Calculated properties

Q: What does PBEsol+DMFT give for hexagonal TiSe (titanium selenide) in P-6m2?
A: The largest screened d-shell local moment in the paramagnetic phase is 0.062 μB, the max. d-shell μ_inst is 1.619 μB and the QP mass enhancement is 1.232.

Q: What does PBEsol+DMFT give for trigonal Mo3S5Se in P3m1?
A: The largest screened d-shell local moment in the paramagnetic phase is 0.071 μB and the max. d-shell μ_inst is 1.736 μB.

Task: estimate the PBEsol+DMFT result for cubic intermetallic MnPd3 in Pm-3m (on the lattice of MnNi3).
Answer: largest screened d-shell local moment in the paramagnetic phase 3.497 μB and max. d-shell μ_inst 3.666 μB

Task: estimate the PBEsol+DMFT result for FeZnAl in Fmm2.
Answer: largest screened d-shell local moment in the paramagnetic phase 0.540 μB, max. d-shell μ_inst 1.722 μB and QP mass enhancement 1.659

Task: estimate the PBEsol+DMFT result for Ni6SnSb in P-6m2.
Answer: largest screened d-shell local moment in the paramagnetic phase 0.089 μB, max. d-shell μ_inst 0.981 μB and QP mass enhancement 1.500

Task: estimate the PBEsol+DMFT result for Ca2VI6 in P-31m.
Answer: largest screened d-shell local moment in the paramagnetic phase 3.014 μB and max. d-shell μ_inst 3.095 μB

Task: estimate the PBEsol+DMFT result for tetragonal intermetallic PtRuCuAl in P42/mmc.
Answer: largest screened d-shell local moment in the paramagnetic phase 0.300 μB, max. d-shell μ_inst 1.449 μB and QP mass enhancement 1.232

Task: estimate the PBEsol+DMFT result for Nb2VRh in Ama2.
Answer: largest screened d-shell local moment in the paramagnetic phase 0.358 μB, max. d-shell μ_inst 1.931 μB and QP mass enhancement 1.259

Task: estimate the PBEsol+DMFT result for tetragonal intermetallic Nb3FeRh2 in P4/mmm.
Answer: largest screened d-shell local moment in the paramagnetic phase 0.567 μB, max. d-shell μ_inst 1.831 μB and QP mass enhancement 1.347

Q: What does PBEsol+DMFT give for tetragonal intermetallic Ni2Co3 in I4/mmm?
A: The largest screened d-shell local moment in the paramagnetic phase is 1.301 μB, the max. d-shell μ_inst is 1.740 μB and the QP mass enhancement is 3.566.

Task: estimate the PBEsol+DMFT result for anti-NiAs-type NbN.
Answer: largest screened d-shell local moment in the paramagnetic phase 0.000 μB, max. d-shell μ_inst 1.566 μB and QP mass enhancement 1.074

Q: What does PBEsol+DMFT give for hexagonal Ni3GaSi2 (nickel gallium silicide) in P6/mmm?
A: The largest screened d-shell local moment in the paramagnetic phase is 0.045 μB, the max. d-shell μ_inst is 0.973 μB and the QP mass enhancement is 1.145.